Q: What does transition-state theory on optB88-vdW//r2SCAN+rVV10 give for bis(ethylcyclopentadienyl)ruthenium adsorbed on a full inhibitor layer of butanoic acid (bound by nPrCOOH → C4H7O2* + ½ H2; 6.1 per nm²) on Cu (111), bare (1.48 nm² surface unit cell, gas-phase pressure of 10 Pa) (remark: not checked against measurements; with estimated vibrations)?
A: The log10 of the equilibrium fractional coverage by the intact molecule at 250 °C, ignoring reactions is -8.8.

Q: What does optB88-vdW//r2SCAN+rVV10 give for tetrakis(dimethylamido)hafnium adsorbed on a full inhibitor layer of butanoic acid (bound by nPrCOOH + OH* → C4H7O2* + H2O; 5.0 per nm²), less one molecule per cell, on amorphous HfO2 surface bearing 6.7 OH groups per nm² (1.19 nm² surface unit cell) (remark: not checked against measurements; one patch of a glass that a learned potential made)?
A: The molecular adsorption energy, E(surface + molecule) − E(surface) − E(molecule) is -1.14 eV.

Task: estimate the transition-state theory on optB88-vdW//r2SCAN+rVV10 result for tricarbonyl(trimethylenemethane)ruthenium adsorbed on a full inhibitor layer of phenylphosphonic acid (bound by PhPO3H2 → PC6H6O3* + ½ H2; 1.9 per nm²) on bare Ru(0001) (1.57 nm² cell) (remark: not checked against measurements; with estimated vibrations).
Answer: Arrhenius activation energy of molecular desorption at 250 °C 0.64 eV, log10[k_des,mol (s⁻¹)] at 150 °C 9.9, log10[k_des,mol (s⁻¹)] at 250 °C 11.4 and log10[k_des,mol (s⁻¹)] at 350 °C 12.4

Task: estimate the rev-vdW-DF2//r2SCAN+rVV10 result for the reaction MoOF3* + H2 → MoHF3(OH)* on TiN(111) with 1 ML of O in the next N positions and H on 1/3 of the O, holding the O-MoOF3* left by O-H* + MoOF4 → O-MoOF3* + HF (0.93 nm² surface unit cell) (remark: not checked against measurements).
Answer: activation barrier relative to the adsorbed state 1.70 eV, transition-state energy referenced to the reactants at infinite separation 1.59 eV and annealed-surface reaction energy, separated reactants to adsorbed products 0.88 eV

Task: estimate the optB88-vdW//r2SCAN+rVV10 result for the reaction Co(CO)2* + H2 → Co(CO)(H2)* + CO on a-SiO2 (4.1 OH/nm²) bearing O-Co(CO)2* formed by O-H* + CpCo(CO)2 → O-Co(CO)2* + CpH (1.45 nm² surface unit cell) (remark: not checked against measurements; one patch of a glass that a learned potential made; the precursor's own reaction is doubtful; the slab has a lower form).
Answer: ΔEr for forming the adsorbed products from the non-interacting reactants 1.16 eV, reaction energy between isolated reactants and isolated products 1.47 eV and product desorption energy 0.31 eV

Task: estimate the rev-vdW-DF2//r2SCAN+rVV10 result for the reaction [C4H7O]* + Mo(cht)(CO)3 → [C4H7O]Mo(cht)(CO)2* + CO (Mo(cht)(CO)3 = tricarbonyl(cycloheptatriene)molybdenum) at a full inhibitor layer of butanal (bound by butanal → C4H7O* + ½ H2; 4.0 per nm²) on bare W(110) (1.48 nm² cell) (remark: not checked against measurements).
Answer: ΔEr for forming the adsorbed products from the non-interacting reactants 1.48 eV